Computed values

SiC (F-43m), Ga on Si's site at the C core of the 90° Shockley partial, Burgers vector 1/6⟨112⟩, line along ⟨110⟩, glide plane (111), core structure: glide set, with the double-period reconstruction, one defect per 12.3 Å of line | HSE06 on r2SCAN geometries (remark: the same calculation in r2SCAN missed its lab check in Si) | binding energy to the dislocation (positive = attractive) at a Fermi level 0.55 eV above the VBM 0.69 eV | binding energy to the dislocation (positive = attractive) at a Fermi level 2.23 eV above the VBM 0.53 eV